[r²SCAN+rVV10] C12H24Cl2CuMn2N4O8 (P-1): site moments (Cu) = 0.63 μB
[r²SCAN] rhombohedral ScAm3O6 (R-3, No. 148): site moments (Am) = 5.39 μB
[r²SCAN] Ca2Ni4IrSb3 (P-4m2): site moments (Ir) = 0.42 μB
[r²SCAN] orthorhombic YSc (Pmma, No. 51): site moments (Y) = 0.34 μB, site moments (Sc) = 0.51 μB